[r2SCAN] Mo₃Mn₃B₈ (space group Pmm2): density = 7.21 g/cm³, energy above competing phases = 26 meV/atom, cohesive energy = 5.88 eV/atom, states at Fermi level = 0.34 per eV per atom
[optB86b-vdW] Ge2As2Te5 (space group P-3m1): density = 6.29 g/cm³, energy above competing phases = 6 meV/atom; vs expt.: density = 6.3 g/cm³ (trigonal, X-ray density)
[r²SCAN+rVV10] Bi₃InTa₄O₁₆ (space group P1): density = 9.16 g/cm³, energy above competing phases = 25 meV/atom, cohesive energy = 6.18 eV/atom
[r²SCAN+U] Ti₇VF₂₄ (space group P1̄): density = 3.16 g/cm³, energy above competing phases = 0 meV/atom
[r2SCAN] NbW₂B₄ (space group Immm): density = 12.14 g/cm³, energy above competing phases = 8 meV/atom, cohesive energy = 7.27 eV/atom, states at Fermi level = 0.30 per eV per atom
[r²SCAN+rVV10] Ag₃AsS₄ (space group Pmn2₁): density = 5.01 g/cm³, energy above competing phases = 11 meV/atom, cohesive energy = 3.23 eV/atom
[PBEsol] Li9AgCd2 (space group P-3m1): density = 3.18 g/cm³, energy above competing phases = 5 meV/atom, states at Fermi level = 0.43 per eV per atom
[r2SCAN] YAl₂ (space group Cmmm): density = 3.80 g/cm³, energy above competing phases = 188 meV/atom, cohesive energy = 4.16 eV/atom, states at Fermi level = 0.51 per eV per atom; vs expt.: YAl2 (Fd-3m): density = 3.933 g/cm³ (X-ray density)
[r2SCAN] Ga₁₅Sn₈IrO₃₂ (space group P1): density = 5.37 g/cm³, energy above competing phases = 175 meV/atom, cohesive energy = 4.69 eV/atom
[r2SCAN] Mg4Cu (space group I4/m): density = 2.75 g/cm³, energy above competing phases = 44 meV/atom, cohesive energy = 2.16 eV/atom, states at Fermi level = 0.30 per eV per atom
[r2SCAN] HfPd4Au4 (space group I4/mmm): density = 15.59 g/cm³, energy above competing phases = -4 meV/atom, cohesive energy = 4.51 eV/atom, states at Fermi level = 0.20 per eV per atom
[r2SCAN] ZrV₅C₆ (space group C2/m): density = 6.03 g/cm³, energy above competing phases = 153 meV/atom, cohesive energy = 6.75 eV/atom, states at Fermi level = 0.54 per eV per atom
[r²SCAN+rVV10] Cs₂Sn₂Se₅ (space group C2/c): density = 4.99 g/cm³, energy above competing phases = -6 meV/atom, cohesive energy = 3.34 eV/atom
[r²SCAN+rVV10] LaPd₂Te₂ (space group Pnma): density = 8.29 g/cm³, energy above competing phases = 33 meV/atom, cohesive energy = 4.68 eV/atom, states at Fermi level = 0.32 per eV per atom
[r²SCAN+rVV10] Na₂Ni(C₃H₂O₃N₃)₄·6H₂O (space group P1̄): density = 2.07 g/cm³, energy above competing phases = 21 meV/atom, cohesive energy = 4.80 eV/atom
[r2SCAN] KCu₄Se₃ (space group P4/mmm): density = 5.67 g/cm³, energy above competing phases = 13 meV/atom, cohesive energy = 3.45 eV/atom, states at Fermi level = 0.37 per eV per atom